| Formula | Symmetry | Functional | Density of states within about 0.4 eV of the Fermi level [states/eV per atom] |
|---|---|---|---|
| CeNi2Al3 | P6/mmm | r2SCAN meta-GGA | 1.238 |